Simulation summary

monoclinic ZrScCa$_{2}$As$_{4}$ (P2/m, #10) by r2SCAN meta-GGA => nearest-neighbour Zr–As distance 2.74 Å, nearest-neighbour Sc–As distance 2.76 Å, nearest-neighbour Ca–As distance 2.95 Å
orthorhombic lanthanum copper oxide (Cmce, #64) by r²SCAN+U => nearest-neighbour Cu–O distance 1.92 Å, nearest-neighbour La–O distance 2.33 Å
monoclinic In$_{2}$Mg$_{3}$Y (C2/m, #12) by r2SCAN meta-GGA => d$_{NN}$(In–In) 2.83 Å, nearest-neighbour Mg–In distance 2.84 Å, nearest-neighbour Y–In distance 3.27 Å
BaPt3Al2 (P6/mmm) by r2SCAN meta-GGA => nearest-neighbour Pt–Al distance 2.57 Å, nearest-neighbour Ba–Al distance 3.35 Å
tetragonal Pt$_{9}$Y$_{2}$Ge (P4/mmm, #123) by r2SCAN meta-GGA => nearest-neighbour Pt–Ge distance 2.74 Å, d$_{NN}$(Pt–Pt) 2.74 Å, nearest-neighbour Y–Pt distance 2.88 Å
hexagonal Zn$_{3}$Ag (P6$_{3}$/mmc, #194) by r2SCAN meta-GGA => d$_{NN}$(Zn–Zn) 2.71 Å, nearest-neighbour Ag–Zn distance 2.74 Å
RTA (RTA) by r2SCAN meta-GGA => nearest-neighbour As–O distance 1.67 Å, nearest-neighbour Ti–O distance 1.76 Å, nearest-neighbour Rb–O distance 2.77 Å
monoclinic MoCs$_{2}$Br$_{4}$Cl$_{2}$ (C2/m, #12) by r²SCAN+U+rVV10 => nearest-neighbour Mo–Cl distance 2.38 Å, nearest-neighbour Mo–Br distance 2.57 Å, nearest-neighbour Cs–Br distance 3.65 Å
monoclinic W$_{3}$Ta$_{4}$Ti$_{4}$ (C2/m, #12) by r2SCAN meta-GGA => d$_{NN}$(Ti–Ti) 2.70 Å, nearest-neighbour Ti–W distance 2.72 Å, nearest-neighbour Ta–W distance 2.73 Å
YMn2C2 (Fddd) by r2SCAN meta-GGA => nearest-neighbour Mn–C distance 1.92 Å, nearest-neighbour Y–C distance 2.58 Å
orthorhombic Al$_{2}$HfSi (Cmcm, #63) by r2SCAN meta-GGA => nearest-neighbour Al–Si distance 2.56 Å, nearest-neighbour Hf–Si distance 2.71 Å
monoclinic AmAgRaS$_{3}$ (C2/m, #12) by r²SCAN+rVV10 => nearest-neighbour Ag–S distance 2.63 Å, nearest-neighbour Am–S distance 2.79 Å, nearest-neighbour Ra–S distance 3.14 Å
monoclinic Pt$_{8}$NiFe$_{2}$ (C2/m, #12) by r2SCAN meta-GGA => nearest-neighbour Fe–Pt distance 2.64 Å, nearest-neighbour Ni–Pt distance 2.66 Å
orthorhombic NbAgTl$_{2}$Se$_{4}$ (Fddd, #70) by r²SCAN+rVV10 => nearest-neighbour Nb–Se distance 2.41 Å, nearest-neighbour Ag–Se distance 2.65 Å, nearest-neighbour Tl–Se distance 3.30 Å
Rb4GeSe4 (P42/nmc) by r²SCAN+rVV10 => nearest-neighbour Ge–Se distance 2.37 Å, nearest-neighbour Rb–Se distance 3.45 Å
Li2UN2 (P-3m1) by r2SCAN meta-GGA => nearest-neighbour Li–N distance 2.07 Å, nearest-neighbour U–N distance 2.38 Å
rhombohedral ZrInTe$_{2}$ (R3m, #160) by r²SCAN+rVV10 => nearest-neighbour Zr–Te distance 2.91 Å, nearest-neighbour In–Te distance 3.32 Å
rhombohedral IrTe$_{2}$Br (R3m, #160) by r²SCAN+rVV10 => nearest-neighbour Te–Br distance 2.56 Å, nearest-neighbour Ir–Te distance 2.58 Å
monoclinic In$_{2}$PdSr$_{2}$ (C2/m, #12) by r2SCAN meta-GGA => nearest-neighbour Pd–In distance 2.73 Å, nearest-neighbour Sr–Pd distance 3.35 Å
monoclinic Bi$_{2}$AuPdBa (P2$_{1}$/m, #11) by r²SCAN+rVV10 => nearest-neighbour Pd–Bi distance 2.74 Å, nearest-neighbour Au–Bi distance 2.80 Å, nearest-neighbour Ba–Pd distance 3.34 Å
hexagonal CuSc$_{3}$C$_{2}$ (P6$_{3}$/mmc, #194) by r2SCAN meta-GGA => nearest-neighbour Sc–C distance 2.20 Å, nearest-neighbour Sc–Cu distance 2.91 Å
tetragonal Ni$_{3}$MgLa$_{2}$P$_{4}$ (P$\bar{4}$m2, #115) by r2SCAN meta-GGA => nearest-neighbour Ni–P distance 2.29 Å, nearest-neighbour Mg–P distance 2.51 Å, nearest-neighbour La–P distance 3.06 Å
tetragonal Sn$_{3}$IrCa (I4mm, #107) by r2SCAN meta-GGA => nearest-neighbour Ir–Sn distance 2.52 Å, nearest-neighbour Ca–Sn distance 3.47 Å
monoclinic MnZnO$_{3}$ (C2/m, #12) by r²SCAN+U => nearest-neighbour Mn–O distance 1.90 Å, nearest-neighbour Zn–O distance 2.05 Å